{"compound": "orthorhombic silver tetrachloropalladate", "space_group": "Cmce, #64", "system": "holes in the valence band", "method": "HSE06 with spin–orbit coupling", "absolute Seebeck coefficient S(T = 300 K) at doping level N = 1e+18 cm⁻³ [uV/K]": 556, "absolute Seebeck coefficient S(T = 300 K) at doping level N = 1e+19 cm⁻³ [uV/K]": 362, "absolute Seebeck coefficient S(T = 300 K) at doping level N = 1e+20 cm⁻³ [uV/K]": 189, "absolute Seebeck coefficient S(T = 300 K) at doping level N = 1e+21 cm⁻³ [uV/K]": 83}
{"compound": "trigonal langasite", "space_group": "P3, #143", "method": "r2SCAN meta-GGA", "V/N [A^3/atom]": 12.8}